First-principles data

| compound | system | theory | remark | result |
|---|---|---|---|---|
| amorphous SiO2 with 4.1 OH/nm² | reaction O-H* + MoO2Cl2 → O-MoO2Cl* + HCl at a full inhibitor layer of 2,2,6,6-tetramethyl-3,5-heptanedione (enol) (bound by Hthd + OH* → C11H19O2* + H2O; 1.4 per nm²), less one molecule per cell,, A = 1.45 nm² per cell | r2SCAN+rVV10 | not checked against measurements; one patch of a glass that a learned potential made; the slab has a lower form | apparent barrier (transition state vs. separated reactants) -0.41 eV; barrier height measured from the adsorbed state 0.56 eV; ΔE_r for forming the adsorbed products from the non-interacting reactants -0.74 eV; E(separated products) − E(separated reactants) -0.33 eV |
| a-Al2O3 | reaction Al-O + CH3OH → Al-OCH3 + H-O of one molecule with one Al-O bond, for a single typical 1.81 Å bond, target Al 4-fold coordinated by O, leaving O 4-fold by Al at 105°, 106° and 109° to the bond | rev-vdW-DF2 on r2SCAN+rVV10 geometries | barely checked against measurements; a learned potential made the glass; other bonds change too; probably about 0.2 eV too low, to judge by coupled cluster on molecules; the search is unsure in glasses with a metal; includes a lasting rearrangement of the glass; a higher saddle may lie on the way | transition state energy E_TS (referenced to the free gas and pristine glass) 4.95 eV |
| pristine W(110) | reaction [C4H7O]* + Hf(NMe2)4 → NMe2* + [C4H7O]Hf(NMe2)3* (Hf(NMe2)4 = tetrakis(dimethylamido)hafnium) at a full inhibitor layer of butanal (bound by butanal → C4H7O* + ½ H2; 4.0 per nm²), A = 1.48 nm² per cell | rev-vdW-DF2//r2SCAN+rVV10 | not checked against measurements; from a constrained structure, not a true saddle | apparent barrier (transition state vs. separated reactants) 3.51 eV; barrier height measured from the adsorbed state 4.08 eV |
| pristine Ru(0001) | reaction RuCp2 → C10H9Ru* + H* (by C-H scission; RuCp2 = bis(cyclopentadienyl)ruthenium) at a full inhibitor layer of 3-hexyne (bound by hexyne → C6H9* + ½ H2; 3.2 per nm²), A = 1.57 nm² per cell | r2SCAN+rVV10 | not checked against measurements; a higher saddle may lie on the way; the inhibitors move aside, over an unknown barrier | apparent barrier (transition state vs. separated reactants) 2.18 eV; barrier height measured from the adsorbed state 2.85 eV; ΔE‡ shift of the TS level by the inhibitor (inhibited − uninhibited, best site on each) 4.26 eV |
| a-Si3N4 with 4.3 NH2/nm² and 4.3 NH/nm² | reaction N-H* + GeCl4 → N-GeCl3* + HCl, A = 1.16 nm² per cell | r2SCAN+rVV10 | this method missed its lab check on barriers; its edge-sharing tetrahedra may be unusually reactive; one patch of a glass that a learned potential made; the slab has a lower form | apparent barrier (transition state vs. separated reactants) -0.38 eV |
| bare Mo(110) | reaction [C5H7O2]* + Ru(tmm)(CO)3 → [C5H7O2]Ru(tmm)(CO)2* + CO (Ru(tmm)(CO)3 = tricarbonyl(trimethylenemethane)ruthenium) at a full inhibitor layer of acetylacetone (enol) (bound by Hacac → C5H7O2* + ½ H2; 3.3 per nm²), less one molecule per cell,, 1.54 nm² cell | optB88-vdW//r2SCAN+rVV10 | not checked against measurements; from a constrained structure, not a true saddle; the constraint may raise the top | apparent barrier (transition state vs. separated reactants) 0.79 eV; barrier height measured from the adsorbed state 1.44 eV |
| amorphous HfO2 with 6.7 OH/nm² | reaction O-H* + Ru(tmm)(CO)3 → O-Ru(CO)3(tmm·H)* (Ru(tmm)(CO)3 = tricarbonyl(trimethylenemethane)ruthenium) at a full inhibitor layer of 3-hexyne (bound by hexyne + H* → C6H11*; 2.5 per nm²), A = 1.19 nm² per cell | HSE06-D3(BJ)//r2SCAN+rVV10 | not checked against measurements; one patch of a glass that a learned potential made | apparent barrier (transition state vs. separated reactants) 2.31 eV; barrier height measured from the adsorbed state 2.91 eV; ΔE‡ shift of the TS level by the inhibitor (inhibited − uninhibited, best site on each) 1.91 eV; ΔE_r for forming the adsorbed products from the non-interacting reactants 0.99 eV |